bromine-terminated silicon (111) with one Si-Br bond per top-layer atom, etch step (*Si)3SiBr + NH3(g) → (*Si)3Si(NH2) + HBr(g) (NH3 replacing Br), cell area 1.15 nm²; HSE06-D3(BJ)//r²SCAN+rVV10 with a CCSD(T) cluster correction (remark: r2SCAN+rVV10 missed its lab check on barriers); activation barrier (from the adsorbed state): 1.55 eV; transition-state energy (relative to the separated reactants): 1.41 eV; reverse barrier (from the adsorbed products): 1.23 eV; overall barrier (largest rise from any state to a later one, desorption included): 1.55 eV
wurtzite-phase ZnO(0001) ALD starting surface with 5.6 bridging hydroxyls (OH) per nm², reaction O-H* + Zn(acac)2 → O-Zn(acac)* + Hacac (first ligand exchange), 1.08 nm² supercell; rev-vdW-DF2//r²SCAN+rVV10 (remark: r2SCAN+rVV10 missed its lab check on barriers; crowded by its periodic images; the polar slab has an unscreened field); activation barrier (from the adsorbed state): 1.09 eV; transition-state energy (relative to the separated reactants): -0.59 eV; reverse barrier (from the adsorbed state): 0.61 eV
hydrogen-terminated germanium (111) with one Ge-H bond per top-layer atom, etch step (*Ge)GeH2Cl + HF(g) → *GeH + GeH2ClF(g) (HF breaking the last Ge-Ge back bond), cell area 1.25 nm²; rev-vdW-DF2//r²SCAN+rVV10 (remark: r2SCAN+rVV10 missed its lab check on barriers); activation barrier (from the adsorbed state): 1.81 eV; transition-state energy (relative to the separated reactants): 1.52 eV; reverse barrier (from the adsorbed products): 1.53 eV
otherwise bare GaSb(110), reaction C2H5* + H* → C2H6(g) (recombinative desorption) at two bonded surface atoms (Ga-C2H5 and Sb-H), 1.58 nm² supercell; r²SCAN+rVV10 (remark: this method missed its lab check on barriers); activation barrier: 1.26 eV; reverse barrier (from the adsorbed products): 1.84 eV
low-cristobalite SiO2(101) with 4.9 NH2 per square nanometre, etch step (*O)3Si(NH2) + HF(g) + H2O(g) → (*O)3SiF + H2O(g) + NH3(g) (HF replacing NH2, with H2O as the proton's relay), cell area 1.63 nm²; r²SCAN+rVV10 (remark: this method missed its lab check on barriers; the surface is metastable, as it has a lower form); activation barrier (from the adsorbed state): 0.78 eV; transition-state energy (relative to the separated reactants): -0.59 eV; reverse barrier (from the adsorbed products): 1.03 eV; overall barrier (largest rise from any state to a later one, desorption included): 0.90 eV
hydroxylated monoclinic-phase HfO2 (-111), OH site density 2.3 per nm² terminal plus 2.3 per nm² bridging, reaction Ru(dmbd)(CO)3 → Ru(dmbd)(CO)2* + CO (neutral ligand's displacement; dmbd = 2,3-dimethylbutadiene), 1.31 nm² supercell; RPBE//r²SCAN+rVV10 (remark: not checked against measurements; the barrier may be largely the molecule's release from another site); activation barrier (from the adsorbed state): 1.51 eV; transition-state energy (relative to the separated reactants): 2.07 eV; reverse barrier (from the adsorbed products): 0.33 eV; overall barrier (largest rise from any state to a later one, desorption included): 2.07 eV
(2×1) Si0.5Ge0.5(100) with one hydrogen atom chemisorbed on each atom of the surface dimers, etch step (*Si)Si(OH)3 + H2O(g) → *SiH + Si(OH)4(g) (H2O breaking the last Si-Si back bond; once the site has reacted with 2 H2O), on the Si atom starting with three Si–O bonds (1.63, 1.64, 1.64 Å) and one Si–Si bond (2.35 Å), rupture of the 2.35 Å bond, 1.22 nm² per cell; HSE06-D3(BJ)//r²SCAN+rVV10 with a ωB97M-V cluster correction (remark: r2SCAN+rVV10 missed its lab check on barriers; one random arrangement of the alloy); activation barrier (from the adsorbed state): 1.29 eV; transition-state energy (relative to the separated reactants): 0.89 eV
bare Cu(110), reaction WCl5 → WCl4* + Cl* (dissociative adsorption), 1.08 nm² cell; r²SCAN+rVV10 (remark: this method missed its lab check on barriers); activation barrier (from the adsorbed state): 0.17 eV; transition-state energy (relative to the separated reactants): -4.03 eV; reverse barrier: 0.03 eV
hydroxylated α-Al2O3(0001), with 15.3 bridging OH per nm², reaction O-H* + O-Zr(OH)3* → (O)2Zr(OH)2* + H2O (condensation; following O-H* + ZrCl4 → O-ZrCl3* + HCl and then O-ZrCl3* + H2O → O-ZrCl2(OH)* + HCl and then O-ZrCl2(OH)* + H2O → O-ZrCl(OH)2* + HCl and then O-ZrCl(OH)2* + H2O → O-Zr(OH)3* + HCl; the grafted Zr is bonded to one O and two OH of the surface), 1.37 nm² cell; HSE06-D3(BJ)//r²SCAN+rVV10 (remark: not checked against measurements); activation barrier: 0.66 eV; reverse barrier (from the adsorbed products): 0.33 eV; overall barrier (largest rise from any state to a later one, desorption included): 1.32 eV
TiN(111), with a full layer of NH in the places of the next N, reaction N-H* + SiH(NMe2)3 → N-SiH(NMe2)2* + HNMe2 (first ligand exchange), 0.93 nm² cell; r²SCAN+rVV10 (remark: this method missed its lab check on barriers); activation barrier (from the adsorbed state): 1.78 eV; transition-state energy (relative to the separated reactants): 1.10 eV; reverse barrier (from the adsorbed products): 2.08 eV; overall barrier (largest rise from any state to a later one, desorption included): 1.78 eV
Ta2O5 (amorphous), reaction Ta-O + H2S → Ta-SH + H-O of one molecule with one Ta-O bond, attack at the Ta of one TaO6 unit, 2.02 Å bond taken as typical, leaving O shared by 2 Ta with a bridging angle of 167°; r²SCAN+rVV10 (remark: barely checked against measurements; a learned potential made the glass; other bonds change too; probably about 0.2 eV too low, to judge by coupled cluster on molecules; the search is unsure in glasses with a metal; includes the molecule's move from another atom, where it may react more easily; the attacked bond doesn't fully break); activation barrier (from the molecule's lowest state beside the bond): 1.55 eV
(0001) β-Si3N4 bearing 6.0 Si-H bonds and 6.0 NH groups per nm², etch step (*N)2(*NH)SiH + H2O(g) → (*N)(*NH)SiH(OH) + *NH (H2O breaking the Si-N back bond (to *N)), cell area 1.50 nm²; HSE06-D3(BJ)//r²SCAN+rVV10 (remark: r2SCAN+rVV10 missed its lab check on barriers); activation barrier (from the adsorbed state): 1.49 eV; transition-state energy (relative to the separated reactants): 1.11 eV; reverse barrier: 0.48 eV; overall barrier (largest rise from any state to a later one): 1.49 eV
InN (000-1) surface, 2×2, In adatoms, otherwise adsorbate-free, reaction AlCl3(g) → AlCl2* + Cl* (dissociative adsorption; AlCl2 goes to the N rest atom and Cl to the In adatom) at an adatom and the nearest rest atom (bare In and bare N), 1.30 nm² supercell; rev-vdW-DF2//r²SCAN+rVV10 (remark: r2SCAN+rVV10 missed its lab check on barriers; the saddle may be that of another motion); activation barrier (from the adsorbed state): 0.70 eV; transition-state energy (relative to the separated reactants): -3.12 eV; reverse barrier: 0.65 eV
Y2Si2O7 (amorphous), reaction Si-O + NH3 → Si-NH2 + H-O of one molecule with one Si-O bond, average of 3 typical bonds; PBE0-D3(BJ) on r²SCAN+rVV10 geometries (remark: barely checked against measurements; a learned potential made the glass; probably about 0.2 eV too low, to judge by coupled cluster on molecules; the search is unsure in glasses with a metal; at some sites a higher saddle may lie on the way; at some sites it includes the molecule's move from another atom, where it may react more easily; at some sites the H passes by way of another atom); activation barrier (from the molecule's lowest state beside the bond): 1.09 eV
hydroxylated hexagonal La2O3(0001), with 10.0 OH per nm², reaction O-Ta(NtBu)(NEt2)2* + H2O → O-Ta(NtBu)(NEt2)(OH)* + HNEt2 (co-reactant's ligand exchange; following O-H* + Ta(NtBu)(NEt2)3 → O-Ta(NtBu)(NEt2)2* + HNEt2; the grafted Ta is bonded to one O and one OH of the surface), 1.20 nm² cell; HSE06-D3(BJ)//r²SCAN+rVV10 (remark: r2SCAN+rVV10 missed its lab check on barriers; the barrier may be largely the molecule's release from another site); activation barrier (from the adsorbed state): 0.38 eV; transition-state energy (relative to the separated reactants): -0.45 eV; reverse barrier (from the adsorbed products): 0.32 eV; overall barrier (largest rise from any state to a later one, desorption included): 0.57 eV
β-ZrF4(100), ligand transfer F* + Al(CH3)2(OCH3) → OCH3* + AlF(CH3)2, which hands OCH3 to a top Zr atom (originally bonded to 6 F), 1.54 nm² cell; HSE06-D3(BJ)//r²SCAN+rVV10 (remark: r2SCAN+rVV10 missed its lab check on barriers; a higher saddle may lie on the way; a lower path may exist); activation barrier (from the adsorbed state): 0.43 eV; transition-state energy (relative to the separated reactants): -1.93 eV; reverse barrier (from the adsorbed products): 0.51 eV
HfSiO4 (amorphous), reaction Si-O + CH3OH → Si-OCH3 + H-O of one molecule with one Si-O bond, at one 1.6 Å bond between the attacked Si (bonded to 4 O) and the leaving O (bonded to 1 Si and 1 Hf, bond angle 151°), selected for its low transition state; PBE0-D3(BJ) on r²SCAN+rVV10 geometries (remark: barely checked against measurements; a learned potential made the glass; other bonds change too; probably about 0.2 eV too low, to judge by coupled cluster on molecules; the search is unsure in glasses with a metal; includes the molecule's move from another atom, where it may react more easily; the attacked bond doesn't fully break); activation barrier (from the molecule's lowest state beside the bond): 1.41 eV
fluorinated bixbyite Y2O3(111), F areal density 3.1 × 10¹⁴ cm⁻², ligand transfer F* + TiCl4 → Cl* + TiFCl3, which hands Cl to a top Y atom (originally bonded to 3 O and 3 F), 1.94 nm² supercell; rev-vdW-DF2//r²SCAN+rVV10 (remark: r2SCAN+rVV10 missed its lab check on barriers; the products lie above the transition state; the reagent may bind far more strongly at the surface's O; the saddle covers only part of the step); activation barrier (from the adsorbed state): 1.03 eV
MgCl2 surface with (10-14) orientation, ligand transfer Cl* + SiI(CH3)3 → I* + SiCl(CH3)3, which hands I to a top Mg atom (originally bonded to 5 Cl), 1.56 nm² supercell; r²SCAN+rVV10 (remark: this method missed its lab check on barriers); activation barrier (from the adsorbed state): 1.19 eV; transition-state energy (relative to the separated reactants): 0.56 eV; reverse barrier (from the adsorbed products): 0.56 eV
hydroxyl-terminated β-Ga2O3(010), 5.8 terminal OH and 5.8 bridging OH per nm², reaction O-GaMe2* + H2O2 → O-GaMe(OMe)* + H2O (oxidant's insertion; following O-H* + GaMe3 → O-GaMe2* + CH4; the grafted Ga is bonded to one O and one OH of the surface), 1.37 nm² supercell; ωB97M-V//r²SCAN+rVV10 (remark: not checked against measurements); activation barrier (from the adsorbed state): 1.70 eV; transition-state energy (relative to the separated reactants): 0.70 eV; reverse barrier (from the adsorbed products): 5.65 eV
SrO termination of the clean tetragonal SrTiO3(001) surface, etch step CH3F(g) → CH3 (on 1 O) + F (on 2 Sr), with the surface's Ti-O parted (CH3F breaking its C-F bond), 1.21 nm² supercell; RPBE//r²SCAN+rVV10 (remark: not checked against measurements); activation barrier (from the adsorbed state): 1.87 eV; transition-state energy (relative to the separated reactants): 1.85 eV; reverse barrier: 3.19 eV
La2Si2O7 (amorphous), reaction Si-O + CH3OH → Si-OCH3 + H-O of one molecule with one Si-O bond, bond with the minimum transition-state energy among those sampled; r²SCAN on r²SCAN+rVV10 geometries (remark: barely checked against measurements; a learned potential made the glass; probably about 0.2 eV too low, to judge by coupled cluster on molecules; the search is unsure in glasses with a metal; the molecule may have easier ways to react; includes the molecule's move from another atom, where it may react more easily); activation barrier (from the molecule's lowest state beside the bond): 1.03 eV
clean AlN (10-10), reaction GaCl3(g) → GaCl2* + Cl* (dissociative adsorption; GaCl2 goes to the N atom and Cl to the Al atom) at two top atoms that face each other across a trough (bare Al and bare N), 1.23 nm² supercell; ωB97M-V//r²SCAN+rVV10 (remark: r2SCAN+rVV10 missed its lab check on barriers; other bonds change too); activation barrier (from the adsorbed state): 0.18 eV; transition-state energy (relative to the separated reactants): -3.82 eV; reverse barrier: 0.05 eV
OH-terminated 4H-SiC(0001) (one OH per surface Si), reaction O-H* + WF6 → O-WF5* + HF (first ligand exchange), 0.98 nm² supercell; rev-vdW-DF2//r²SCAN+rVV10 (remark: r2SCAN+rVV10 missed its lab check on barriers; a lower path may exist; on the hexagonally stacked one of this polytype's two terraces); activation barrier (from the adsorbed state): 0.96 eV; transition-state energy (relative to the separated reactants): 0.75 eV; reverse barrier (from the adsorbed state): 0.77 eV; overall barrier (largest rise from any state to a later one, desorption included): 0.96 eV